With DFT-HSE06, we obtain for a silicon dangling bond back-bonded to three silicon atoms near the interface of SiO$_2$ with Si(001) (0.7 Å into the Si from interface 2, total charge 0, reaction: Si• + H2 → Si-H + H) (remark: one path at one site in one model; the released atom ends up bonded, not free; an end point may not be fully relaxed; more than one step, with one saddle converged; this method missed its lab check) a relative energy of the transition state (zero: separated neutral dangling bond and H$_2$ gas molecule) of 1.22 eV. Calculations on a Ga dangling bond back-bonded to three N atoms near the interface of Si$_3$N$_4$ on the polar faces of Al$_{0.25}$Ga$_{0.75}$N (0.6 Å into the Al0.25Ga0.75N from interface 1, the metal face, (0001), of Al0.25Ga0.75N against Si3N4, total charge 0, reaction: Ga• + H2 → Ga-H + H) with DFT-HSE06 (remark: one path at one site in one model; the released atom ends up bonded, not free; an end point may not be fully relaxed; more than one step, with one saddle converged; not checked against measurements) yield a relative energy of the transition state (zero: separated neutral dangling bond and H$_2$ gas molecule) of 1.14 eV.